Calculated properties

formula  space group  functional  bulk modulus [GPa]
CuAlSSe  R3m  DFT-LDA  78